Simulation summary

crystal; space group; method; theoretical bandgap difference (lowest direct − fundamental, DD-RSH-CAM) [eV]
Tl4GeS4; Cc; DD-RSH-CAM with spin-orbit coupling; 0.17
chalcopyrite CuBS₂; -; DD-RSH-CAM with spin-orbit coupling; 0.00
orthorhombic magnesium silicon nitride; Pna2₁, orthorhombic; DD-RSH-CAM; 0.46
Ba₂ZnN₂; I4/mmm, tetragonal; DD-RSH-CAM with spin-orbit coupling; 0.11
K₃HgCl₃; Pm3̄m, cubic; DD-RSH-CAM with spin-orbit coupling; 0.02
Na₃BP₂; C2/c, monoclinic; DD-RSH-CAM; 0.47
Ca3LaSbTe3; Pmma; DD-RSH-CAM with spin-orbit coupling; 0.00
NaBC; R3m; DD-RSH-CAM; 0.35